DFT results

Zn substituting for Li (9-fold site) in hexagonal Li3P [P63/mmc] (under +2% of biaxial strain in the (0001) plane, 1 in 54) was studied in MACE-MPA-0 (machine-learned potential), where its substitution energy equals 0.4 eV. The point defect Si_B in calcite-type gallium borate (1 in every 8 substituted) was studied in r2SCAN+rVV10, where its substitution energy equals 3.3 eV. Within MACE-MPA-0 (machine-learned potential), the point defect Cl_S (site 1 of 3) in trigonal Sn2NbS6 [P-3m1, #164] (1 in every 24 substituted) (remark: doubtful: it includes the strain energy of another functional's geometry) is found to have a substitution energy of -0.2 eV. Within PET-OMAD-S (machine-learned potential), the point defect I_Se (site 5 of 7) in trigonal W2Ta2Se7Te [P3m1, #156] (1 in every 21 substituted) (remark: doubtful: it includes the strain energy of another functional's geometry) is found to have a substitution energy of 1.3 eV. The point defect K_Sr in tetragonal TiHfSr2O6 [I4/m, #87] (1 in every 6 substituted) was studied in DFT (LDA) (remark: doubtful: it includes the strain energy of another functional's geometry), where its substitution energy equals 4.6 eV. Hg substituting for In in In4Sb3As [P-43m] (1 in 16) was studied in PBE+rVV10L (remark: doubtful: it includes the strain energy of another functional's geometry), where its substitution energy equals 0.7 eV. Within SevenNet-0 (machine-learned potential), the point defect Ti_Zr in hexagonal ZrHfN2 [P-6m2, #187] (1 in every 9 substituted) is found to have a substitution energy of 0.0 eV. C substituting for N (site 3 of 4) in ScInN2 [P2/m] (1 in 12) was studied in SevenNet-0 (machine-learned potential), where its substitution energy equals 2.1 eV. Within DFT (PBEsol), the point defect Bi_Ge in tetragonal TaScGe2Te2 [P4mm, #99] (1 in every 8 substituted) is found to have a substitution energy of 1.2 eV. The point defect In_Zn in tetragonal copper zinc tin sulfide (Cu2ZnSnS4) [I-4, #82] (1 in every 4 substituted) was studied in DFT (LDA) (remark: doubtful: it includes the strain energy of another functional's geometry), where its substitution energy equals 0.9 eV. The point defect Si_N (next to 3 Ga and 1 Sc) in hexagonal ScGa2N3 [P6_3mc, #186] (1 in every 24 substituted) was studied in DFT (PBE), where its substitution energy equals 3.7 eV. Within PBE+D3(BJ), the point defect As_Se in hexagonal MoTaS2Se2 [P-6m2, #187] (1 in every 8 substituted) is found to have a substitution energy of 1.5 eV. Fe substituting for Mo (site 1 of 2) in TaMo3S8 [P-6m2] (1 in 9) was studied in PBE+D3(BJ), where its substitution energy equals 2.8 eV. Within DFT (PBEsol), the point defect C_B in alpha-molybdenum diboride [P6/mmm, #191] (1 in every 16 substituted) is found to have a substitution energy of 2.0 eV. Within PET-OMat-S (machine-learned potential), the point defect Si_Al in rhombohedral AlGaIn2O6 [R3, #146] (1 in every 4 substituted) is found to have a substitution energy of 1.8 eV. The point defect Mn_Mg in cubic GaNi2Mg [Fm-3m, #225] (1 in every 8 substituted) was studied in DFT (r2SCAN), where its substitution energy equals -0.3 eV.